Simulation summary

Formula & Case & Functional & Remark & E$_{tot}$ − E$_{tot}$(AbC AcB stacking) [meV per unit cell] & Interlayer distance between facing atomic planes [angstrom] \\
\hline
a bilayer of SnSSe (Se-Sn-S from the bottom) on PtSe2 midway between AbC AcB and AbC BaC stacking & sites lettered from the bottom, anions in capitals, strained to a common lattice & rev-vdW-DF2 & not checked against measurements; sensitive to the choice of valence shells & 15.36 & 3.090 \\
a bilayer of BiTeI (I-Bi-Te from the bottom) on BiTeI (Te-Bi-I from the bottom) midway between AbC AcB and AbC BaC stacking & sites lettered from the bottom, anions in capitals & optB86b-vdW & not checked against measurements; sensitive to the choice of valence shells & 17.92 & 3.423 \\